Relaxed structures from a DFT study of the C vacancy at the C core of the Frank partial of vacancy type in SiC (P63mc)

They can include metastable forms and reference structures, such as a clean host or a free molecule. Learned potentials proposed many of the starting structures, and made any amorphous part.

The defect in the dipole's cell (C359Si360), relaxed in r2SCAN:
719
Lattice="15.9459 -19.0004 0.0069 16.0182 19.0004 0.1043 0 0 12.3107" pbc="T T T"
C 15.938 -9.074 0.032
Si 19.475 -8.43 0.049
C 14.199 -6.492 0.039
C 21.254 -8.989 0.052
C 19.482 -6.543 0.066
Si 15.984 -5.93 0.057
Si 21.237 -5.862 0.07
C 16.033 -4.06 0.084
C 21.254 -3.996 0.087
Si 17.795 -3.437 0.095
Si 12.556 -3.344 0.065
Si 7.234 -2.562 0.139
C 17.871 -1.564 0.13
C 12.693 -1.517 0.108
Si 10.982 -0.878 0.125
Si 16.13 -0.936 0.128
Si 21.357 -0.913 0.14
C 8.977 2.882 0.097
C 14.286 3.407 0.126
C 19.487 3.42 0.139
Si 10.727 3.749 0.115
Si 21.244 3.987 0.138
Si 16.026 4.054 0.127
C 10.687 5.608 0.091
Si 7.121 5.755 0.057
C 21.273 5.847 0.104
C 16.007 5.928 0.107
Si 12.456 6.375 0.097
Si 17.768 6.57 0.107
C 7.128 7.662 0.058
C 12.469 8.254 0.084
C 17.768 8.462 0.091
Si 10.661 8.685 0.075
Si 15.992 9.078 0.087
C 11.024 0.911 0.167
C 16.117 0.929 0.158
Si 9.2 1.022 0.192
Si 14.379 1.547 0.156
Si 19.533 1.55 0.201
C 21.27 0.916 0.288
C 25.26 0.459 1.351
C 16.784 -16.751 1.499
C 18.618 -14.194 1.539
C 13.233 -14.041 1.515
Si 15.031 -13.489 1.53
C 9.732 -11.108 1.526
Si 13.287 -10.828 1.543
C 7.95 -8.405 1.513
Si 11.518 -8.16 1.54
C 11.526 -6.277 1.549
C 6.172 -5.71 1.508
Si 8.009 -5.362 1.502
C 8.081 -3.548 1.486
C 2.623 -2.902 1.491
Si 4.445 -2.299 1.498
Si 24.228 -1.103 1.538
C 4.419 -0.349 1.53
Si 0.785 0.325 1.461
Si 27.186 0.529 1.491
Si 2.666 2.883 1.506
Si 20.404 -13.502 1.553
C 15.043 -11.571 1.552
C 20.4 -11.576 1.574
Si 18.607 -10.99 1.568
C 18.599 -9.091 1.582
C 13.27 -8.936 1.556
C 23.926 -8.742 1.598
Si 16.83 -8.455 1.577
Si 22.12 -8.3 1.595
C 16.845 -6.566 1.595
C 22.12 -6.433 1.607
Si 18.611 -5.934 1.606
Si 13.343 -5.838 1.579
Si 23.868 -5.708 1.599
C 18.647 -4.062 1.629
C 13.401 -3.988 1.608
C 23.845 -3.888 1.596
Si 15.183 -3.42 1.625
Si 20.396 -3.403 1.633
Si 9.864 -3.086 1.585
Si 25.499 -2.975 1.593
C 29.112 -2.933 1.577
C 7.439 -0.955 1.564
C 30.891 -0.306 1.56
C 6.319 2.339 1.561
C 27.365 2.518 1.575
Si 29.187 3.024 1.594
Si 8.025 3.315 1.622
Si 23.874 3.796 1.579
C 8.024 5.227 1.609
C 23.931 5.641 1.594
C 13.365 5.836 1.64
C 18.637 5.929 1.649
Si 25.753 5.996 1.611
Si 9.772 6.099 1.625
Si 15.121 6.533 1.642
Si 20.412 6.504 1.641
C 9.797 7.984 1.614
Si 7.983 8.38 1.598
C 15.122 8.42 1.628
C 20.417 8.386 1.627
Si 23.994 8.709 1.617
Si 13.329 8.94 1.622
Si 18.655 9.075 1.628
C 13.321 10.841 1.606
C 18.644 10.974 1.616
Si 11.513 11.3 1.6
Si 22.198 11.391 1.619
Si 16.86 11.632 1.611
C 11.499 13.215 1.59
C 16.845 13.554 1.599
Si 13.221 14.088 1.587
Si 18.642 14.173 1.602
Si 14.974 16.755 1.574
C 15.268 -1.555 1.66
C 20.489 -1.543 1.672
C 10.02 -1.249 1.674
Si 13.535 -0.923 1.665
Si 18.729 -0.937 1.674
C 8.785 -0.228 1.687
C 13.536 0.919 1.693
C 18.689 0.927 1.728
Si 11.784 1.488 1.709
Si 16.95 1.56 1.698
C 11.664 3.309 1.66
C 16.89 3.436 1.668
C 22.089 3.357 1.682
Si 13.397 3.982 1.66
Si 18.636 4.053 1.673
Si 6.151 0.367 1.944
Si 22.164 1.512 1.867
Si 7.226 -2.616 2.844
Si 24.478 1.272 2.836
C 14.039 -16.693 3.026
Si 15.871 -16.097 3.043
Si 5.321 -4.961 3.038
C 5.36 -3.001 3.015
C 1.652 -0.325 3.019
Si 3.454 0.31 3.031
C 15.913 -14.172 3.067
Si 17.711 -13.55 3.082
Si 12.383 -13.304 3.058
C 17.718 -11.632 3.102
C 12.387 -11.392 3.079
Si 15.943 -10.969 3.095
Si 21.262 -10.874 3.123
Si 10.641 -10.583 3.069
C 15.937 -9.074 3.11
C 21.252 -8.988 3.13
C 10.611 -8.698 3.078
Si 14.18 -8.37 3.101
Si 19.473 -8.429 3.127
Si 24.8 -8.037 3.138
Si 8.859 -7.893 3.064
C 14.199 -6.492 3.119
C 19.482 -6.542 3.143
C 24.802 -6.166 3.137
C 8.858 -6.018 3.058
Si 15.983 -5.93 3.136
Si 21.237 -5.862 3.148
Si 10.675 -5.604 3.098
Si 26.524 -5.267 3.136
C 10.732 -3.743 3.134
Si 22.992 -3.315 3.134
C 26.494 -3.337 3.131
Si 28.159 -2.334 3.111
C 23.155 -1.418 3.108
C 28.058 -0.272 3.055
Si 29.956 0.354 3.097
C 3.558 2.254 3.056
Si 5.363 2.991 3.082
C 24.695 3.09 3.098
Si 26.542 3.32 3.123
C 5.362 4.921 3.1
C 26.601 5.241 3.147
Si 7.112 5.762 3.136
Si 23.072 6.322 3.145
C 7.125 7.665 3.136
C 10.665 10.564 3.139
Si 14.176 11.551 3.143
C 14.148 13.492 3.13
C 19.533 13.504 3.143
Si 15.928 14.185 3.133
C 15.893 16.113 3.121
Si 17.71 16.748 3.125
C 16.031 -4.059 3.162
C 21.254 -3.997 3.165
Si 12.56 -3.352 3.157
Si 17.794 -3.437 3.172
C 17.868 -1.564 3.205
C 12.689 -1.524 3.212
Si 10.973 -0.902 3.229
Si 16.125 -0.937 3.203
Si 21.357 -0.913 3.217
C 10.955 0.887 3.248
C 16.109 0.928 3.23
Si 14.367 1.543 3.224
C 8.948 2.825 3.163
C 14.285 3.404 3.199
C 19.489 3.42 3.216
Si 10.707 3.727 3.186
Si 21.245 3.987 3.216
Si 16.024 4.053 3.202
C 10.677 5.594 3.167
C 21.273 5.847 3.183
C 16.006 5.927 3.184
Si 12.45 6.368 3.174
Si 17.767 6.568 3.184
C 12.466 8.249 3.162
C 23.076 8.194 3.156
C 17.767 8.461 3.169
Si 10.659 8.683 3.152
Si 21.32 8.945 3.165
Si 15.991 9.076 3.165
C 21.303 10.832 3.16
C 15.975 10.979 3.151
Si 19.54 11.582 3.154
Si 9.103 0.925 3.281
Si 19.535 1.55 3.277
C 21.272 0.916 3.366
Si 6.095 0.415 4.355
C 25.26 0.459 4.43
C 8.01 -3.341 4.488
C 16.767 -16.75 4.587
C 18.608 -14.186 4.625
C 13.233 -14.041 4.595
Si 15.032 -13.49 4.61
Si 20.39 -13.485 4.647
C 15.044 -11.572 4.631
C 9.731 -11.107 4.605
Si 18.603 -10.986 4.649
Si 13.288 -10.828 4.622
C 13.271 -8.937 4.635
C 7.944 -8.409 4.598
Si 11.52 -8.16 4.623
C 11.531 -6.281 4.638
C 6.172 -5.686 4.579
Si 7.981 -5.252 4.554
C 2.62 -2.903 4.556
Si 4.444 -2.292 4.55
Si 24.228 -1.104 4.616
C 4.349 -0.341 4.559
Si 0.749 0.325 4.562
Si 27.186 0.528 4.571
C 6.275 2.388 4.628
Si 2.642 2.893 4.597
C 20.395 -11.565 4.659
C 18.597 -9.088 4.661
C 23.926 -8.741 4.676
Si 16.829 -8.454 4.655
Si 22.119 -8.3 4.673
C 16.844 -6.565 4.673
C 22.119 -6.433 4.684
Si 18.61 -5.934 4.684
Si 13.346 -5.839 4.662
Si 23.868 -5.708 4.677
C 18.646 -4.061 4.707
C 13.406 -3.99 4.694
C 23.845 -3.888 4.674
Si 15.185 -3.42 4.706
Si 20.396 -3.403 4.711
Si 9.828 -3.034 4.66
Si 25.499 -2.975 4.672
C 29.107 -2.936 4.657
C 15.274 -1.555 4.741
C 20.488 -1.543 4.748
Si 13.544 -0.922 4.747
Si 18.728 -0.937 4.749
C 30.871 -0.308 4.651
C 27.365 2.517 4.655
Si 29.187 3.023 4.675
Si 8.012 3.307 4.686
C 11.662 3.307 4.724
C 16.891 3.436 4.743
Si 23.875 3.796 4.657
Si 13.396 3.981 4.73
Si 18.636 4.053 4.75
C 8.021 5.221 4.68
C 23.931 5.642 4.673
C 13.365 5.834 4.715
C 18.637 5.929 4.726
Si 25.753 5.996 4.689
Si 9.77 6.097 4.699
Si 15.12 6.532 4.719
Si 20.412 6.504 4.72
C 9.796 7.982 4.691
Si 7.982 8.382 4.676
C 15.122 8.42 4.706
C 20.416 8.385 4.707
Si 23.992 8.708 4.7
Si 13.328 8.939 4.698
Si 18.655 9.074 4.706
C 13.32 10.84 4.684
C 18.642 10.973 4.694
Si 11.512 11.299 4.677
Si 22.205 11.402 4.695
Si 16.859 11.631 4.688
C 11.497 13.214 4.669
C 16.842 13.553 4.674
Si 13.218 14.086 4.666
Si 18.638 14.173 4.676
Si 14.965 16.752 4.657
C 9.944 -1.2 4.799
C 13.53 0.921 4.76
C 18.689 0.927 4.802
Si 11.773 1.487 4.774
Si 16.95 1.56 4.769
C 22.089 3.357 4.76
Si 22.164 1.513 4.945
C 8.716 -0.095 4.964
C 7.245 -0.556 5.498
Si 7.167 -2.498 5.949
Si 24.477 1.272 5.914
C 14.037 -16.693 6.111
Si 15.868 -16.097 6.131
Si 12.381 -13.301 6.136
Si 10.637 -10.576 6.147
Si 8.849 -7.859 6.131
C 8.837 -5.958 6.115
Si 5.317 -4.948 6.108
C 5.344 -2.999 6.079
C 1.676 -0.322 6.101
C 28.057 -0.272 6.139
Si 3.495 0.316 6.096
C 3.561 2.255 6.134
C 15.911 -14.171 6.15
Si 17.708 -13.549 6.167
C 17.717 -11.631 6.185
C 12.384 -11.388 6.157
Si 15.942 -10.968 6.175
Si 21.262 -10.872 6.205
C 15.937 -9.073 6.189
C 21.253 -8.987 6.209
C 10.602 -8.685 6.155
Si 14.18 -8.369 6.181
Si 19.473 -8.428 6.205
Si 24.801 -8.036 6.216
C 14.199 -6.492 6.2
C 19.482 -6.542 6.221
C 24.802 -6.166 6.216
Si 15.984 -5.93 6.215
Si 21.237 -5.862 6.226
Si 10.666 -5.581 6.17
Si 26.524 -5.266 6.214
C 16.033 -4.06 6.242
C 21.254 -3.996 6.242
C 10.715 -3.717 6.202
Si 12.552 -3.342 6.231
Si 22.992 -3.314 6.211
C 26.494 -3.337 6.21
Si 28.159 -2.334 6.192
C 23.155 -1.418 6.185
Si 29.955 0.354 6.187
C 8.973 2.863 6.235
Si 5.367 2.974 6.155
C 24.695 3.09 6.176
Si 26.542 3.321 6.202
C 5.363 4.916 6.182
C 26.6 5.242 6.225
C 10.685 5.603 6.242
Si 7.111 5.762 6.21
Si 23.072 6.324 6.224
C 7.125 7.666 6.211
C 23.075 8.196 6.236
C 12.468 8.253 6.239
C 17.768 8.462 6.247
Si 10.66 8.684 6.228
Si 21.32 8.951 6.242
Si 15.991 9.077 6.242
C 10.665 10.565 6.217
C 21.305 10.842 6.236
C 15.976 10.981 6.229
Si 14.176 11.552 6.221
Si 19.54 11.585 6.23
C 14.149 13.493 6.207
C 19.532 13.507 6.216
Si 15.93 14.187 6.21
C 15.901 16.115 6.198
Si 17.722 16.752 6.202
Si 17.795 -3.437 6.251
C 17.871 -1.564 6.283
C 12.691 -1.515 6.288
Si 10.98 -0.877 6.311
Si 16.13 -0.936 6.281
Si 21.357 -0.913 6.294
C 16.114 0.929 6.301
Si 14.376 1.546 6.292
C 14.288 3.407 6.271
C 19.488 3.42 6.294
Si 10.725 3.742 6.257
Si 21.244 3.987 6.294
Si 16.026 4.054 6.277
C 21.273 5.847 6.261
C 16.007 5.928 6.261
Si 12.455 6.373 6.25
Si 17.768 6.569 6.261
C 11.019 0.913 6.35
C 21.27 0.916 6.443
Si 9.196 1.011 6.414
Si 19.533 1.55 6.353
Si 6.324 0.263 7.353
C 25.258 0.46 7.509
Si 7.972 -5.218 7.632
C 8 -3.307 7.571
C 2.637 -2.899 7.634
Si 4.466 -2.302 7.618
C 4.489 -0.348 7.563
Si 0.793 0.325 7.648
C 6.343 2.317 7.647
C 16.782 -16.751 7.671
C 18.616 -14.193 7.707
C 13.232 -14.039 7.674
Si 15.03 -13.488 7.69
Si 20.4 -13.495 7.728
C 15.041 -11.57 7.709
C 20.399 -11.571 7.741
C 9.73 -11.103 7.682
Si 18.605 -10.988 7.729
Si 13.285 -10.825 7.7
C 18.598 -9.09 7.739
C 13.266 -8.933 7.713
Si 16.831 -8.454 7.733
C 7.947 -8.387 7.671
Si 11.514 -8.15 7.7
C 11.519 -6.267 7.713
Si 13.34 -5.835 7.738
C 6.168 -5.673 7.653
Si 9.822 -3.01 7.734
C 29.115 -2.933 7.736
Si 24.228 -1.103 7.694
C 30.895 -0.306 7.736
Si 27.185 0.529 7.651
C 27.364 2.518 7.734
Si 2.662 2.884 7.679
Si 23.874 3.796 7.735
C 23.931 5.642 7.75
C 11.5 13.216 7.747
Si 13.222 14.089 7.744
Si 14.979 16.756 7.738
C 23.926 -8.741 7.754
Si 22.12 -8.299 7.752
C 16.847 -6.566 7.751
C 22.12 -6.432 7.762
Si 18.612 -5.934 7.762
Si 23.868 -5.708 7.755
C 18.648 -4.062 7.784
C 13.398 -3.985 7.77
C 23.845 -3.888 7.752
Si 15.183 -3.419 7.783
Si 20.397 -3.402 7.788
Si 25.499 -2.975 7.75
C 15.278 -1.555 7.818
C 20.49 -1.543 7.826
Si 13.55 -0.917 7.825
Si 18.73 -0.937 7.827
C 13.572 0.924 7.839
Si 16.95 1.561 7.846
Si 29.186 3.025 7.755
Si 8.038 3.33 7.751
C 11.682 3.326 7.8
C 16.889 3.437 7.821
C 22.088 3.357 7.837
Si 13.411 3.992 7.807
Si 18.636 4.054 7.827
C 8.026 5.235 7.753
C 13.372 5.843 7.792
C 18.638 5.93 7.804
Si 25.752 5.999 7.767
Si 9.778 6.104 7.775
Si 15.125 6.537 7.796
Si 20.412 6.506 7.797
C 9.798 7.987 7.768
Si 7.983 8.382 7.752
C 15.124 8.423 7.783
C 20.416 8.389 7.783
Si 23.994 8.72 7.775
Si 13.331 8.943 7.776
Si 18.655 9.077 7.783
C 13.322 10.843 7.762
C 18.644 10.977 7.772
Si 11.513 11.301 7.755
Si 22.205 11.416 7.771
Si 16.861 11.634 7.766
C 16.847 13.557 7.752
Si 18.646 14.176 7.753
C 9.968 -1.177 7.872
C 18.689 0.927 7.879
Si 11.84 1.511 7.853
Si 22.162 1.513 8.023
C 8.78 -0.068 8.072
C 7.33 -0.548 8.661
Si 24.476 1.273 8.992
Si 7.191 -2.496 9.079
C 14.041 -16.691 9.187
Si 15.875 -16.096 9.207
C 15.913 -14.171 9.227
Si 17.712 -13.552 9.244
Si 12.379 -13.3 9.214
C 12.382 -11.386 9.234
Si 10.635 -10.572 9.223
C 10.598 -8.679 9.231
Si 8.844 -7.843 9.211
C 8.825 -5.931 9.2
Si 10.658 -5.567 9.25
Si 5.324 -4.943 9.189
C 5.365 -2.998 9.162
C 1.77 -0.321 9.179
C 28.061 -0.27 9.215
Si 3.66 0.308 9.173
C 3.614 2.24 9.209
Si 5.425 2.918 9.212
C 5.39 4.882 9.25
C 17.717 -11.633 9.262
Si 15.942 -10.968 9.252
Si 21.265 -10.874 9.282
C 15.937 -9.074 9.266
C 21.254 -8.988 9.287
Si 14.18 -8.369 9.256
Si 19.474 -8.429 9.283
Si 24.801 -8.036 9.294
C 14.2 -6.491 9.273
C 19.483 -6.542 9.299
C 24.803 -6.166 9.293
Si 15.985 -5.93 9.291
Si 21.237 -5.862 9.304
Si 26.525 -5.265 9.292
C 16.034 -4.06 9.317
C 21.254 -3.996 9.32
C 10.701 -3.699 9.282
Si 17.796 -3.437 9.327
Si 12.547 -3.336 9.31
Si 22.992 -3.314 9.289
C 26.496 -3.335 9.287
Si 28.163 -2.332 9.269
C 23.154 -1.418 9.264
Si 29.964 0.356 9.262
C 9.01 2.913 9.3
C 24.694 3.09 9.254
Si 26.541 3.321 9.279
Si 10.75 3.766 9.333
C 26.599 5.243 9.302
C 10.696 5.618 9.319
Si 7.121 5.761 9.288
C 21.273 5.847 9.338
C 16.008 5.93 9.339
Si 23.071 6.325 9.299
Si 12.462 6.381 9.328
Si 17.768 6.571 9.34
C 7.128 7.665 9.289
C 23.074 8.198 9.308
C 12.471 8.258 9.317
C 17.768 8.464 9.324
Si 10.663 8.686 9.307
Si 21.321 8.955 9.318
Si 15.993 9.08 9.32
C 10.666 10.567 9.294
C 21.307 10.848 9.312
C 15.978 10.984 9.307
Si 14.179 11.555 9.299
Si 19.543 11.589 9.309
C 14.155 13.497 9.286
C 19.538 13.511 9.296
Si 15.94 14.192 9.289
C 15.922 16.123 9.279
Si 17.759 16.756 9.287
C 17.875 -1.564 9.36
C 12.695 -1.511 9.367
Si 10.988 -0.86 9.383
Si 16.135 -0.936 9.358
Si 21.356 -0.913 9.373
C 11.092 0.929 9.411
C 16.122 0.929 9.385
Si 19.532 1.55 9.432
Si 14.387 1.55 9.38
C 14.288 3.41 9.354
C 19.487 3.42 9.372
Si 21.244 3.987 9.371
Si 16.028 4.056 9.357
C 21.269 0.916 9.521
Si 9.303 1.098 9.453
Si 6.76 0.309 10.421
C 25.259 0.46 10.585
C 16.796 -16.751 10.739
C 13.232 -14.039 10.749
C 7.943 -8.399 10.742
C 6.169 -5.67 10.74
Si 7.967 -5.202 10.743
C 7.976 -3.25 10.739
C 2.672 -2.89 10.723
Si 4.532 -2.299 10.725
C 4.674 -0.365 10.704
Si 0.82 0.325 10.709
Si 27.185 0.53 10.726
C 6.424 2.312 10.731
Si 2.682 2.876 10.746
C 18.624 -14.199 10.778
Si 15.03 -13.488 10.765
Si 20.412 -13.514 10.797
C 15.041 -11.57 10.786
C 20.404 -11.583 10.813
C 9.729 -11.105 10.758
Si 18.609 -10.992 10.803
Si 13.286 -10.826 10.777
C 18.6 -9.093 10.816
C 13.269 -8.934 10.788
C 23.927 -8.741 10.832
Si 16.831 -8.456 10.81
Si 22.121 -8.299 10.829
Si 11.517 -8.154 10.772
C 16.847 -6.567 10.828
C 22.12 -6.432 10.84
C 11.526 -6.274 10.779
Si 18.611 -5.934 10.84
Si 13.344 -5.837 10.81
Si 23.868 -5.707 10.832
C 13.404 -3.988 10.84
C 23.845 -3.888 10.829
Si 9.801 -2.984 10.818
Si 25.499 -2.975 10.827
C 29.118 -2.931 10.812
Si 24.228 -1.103 10.772
C 30.909 -0.304 10.802
C 27.364 2.519 10.81
Si 29.186 3.026 10.829
Si 8.07 3.346 10.837
Si 23.873 3.797 10.812
C 8.04 5.242 10.834
C 23.93 5.642 10.826
Si 25.752 5.998 10.843
C 9.8 7.989 10.847
Si 7.984 8.381 10.831
Si 23.992 8.714 10.847
C 13.322 10.844 10.84
C 18.646 10.977 10.849
Si 11.514 11.301 10.833
Si 16.864 11.637 10.844
C 11.501 13.217 10.824
C 16.855 13.562 10.831
Si 13.224 14.091 10.821
Si 18.658 14.182 10.836
Si 14.984 16.758 10.811
C 18.647 -4.062 10.862
Si 15.186 -3.42 10.857
Si 20.397 -3.403 10.866
C 15.285 -1.556 10.893
C 20.489 -1.542 10.905
C 9.9 -1.128 10.91
Si 13.561 -0.916 10.898
Si 18.729 -0.937 10.907
C 13.575 0.926 10.926
Si 11.839 1.511 10.948
Si 16.951 1.561 10.93
C 11.675 3.326 10.891
C 16.889 3.437 10.901
C 22.088 3.357 10.915
Si 13.407 3.991 10.892
Si 18.636 4.054 10.906
C 13.371 5.843 10.872
C 18.637 5.93 10.882
Si 9.784 6.109 10.855
Si 15.125 6.537 10.875
Si 20.412 6.505 10.874
C 15.124 8.423 10.861
C 20.416 8.387 10.858
Si 13.331 8.944 10.855
Si 18.656 9.077 10.86
Si 22.207 11.414 10.851
C 8.704 0.092 10.98
C 18.689 0.927 10.96
Si 22.162 1.513 11.1
Si 24.476 1.273 12.069
C 1.758 -0.321 12.238
Si 3.647 0.308 12.246
C 14.042 -16.692 12.259
Si 15.877 -16.097 12.275
C 15.914 -14.171 12.3
Si 17.714 -13.553 12.314
Si 12.381 -13.302 12.291
C 17.718 -11.634 12.335
C 12.385 -11.39 12.311
Si 15.943 -10.969 12.328
Si 10.639 -10.58 12.3
C 10.607 -8.693 12.306
Si 14.181 -8.369 12.333
Si 8.856 -7.88 12.276
C 8.85 -5.997 12.259
Si 10.669 -5.589 12.312
Si 5.329 -4.952 12.286
C 10.722 -3.723 12.334
C 5.375 -3 12.298
Si 28.162 -2.332 12.343
C 23.155 -1.418 12.341
C 28.062 -0.27 12.287
Si 29.964 0.356 12.329
C 3.615 2.238 12.277
Si 5.433 2.896 12.294
C 24.694 3.09 12.331
C 5.393 4.872 12.324
Si 21.266 -10.876 12.355
Si 24.801 -8.037 12.372
C 24.803 -6.166 12.37
Si 26.525 -5.266 12.369
Si 22.992 -3.314 12.367
C 26.495 -3.336 12.363
Si 26.541 3.321 12.356
C 26.6 5.242 12.379
Si 23.072 6.323 12.376
C 23.076 8.196 12.386
Si 21.321 8.949 12.394
C 10.665 10.566 12.372
C 21.305 10.837 12.387
C 15.978 10.982 12.383
Si 14.178 11.554 12.377
Si 19.543 11.586 12.387
C 14.154 13.496 12.363
C 19.539 13.508 12.38
Si 15.938 14.191 12.366
C 15.916 16.121 12.352
Si 17.749 16.756 12.355
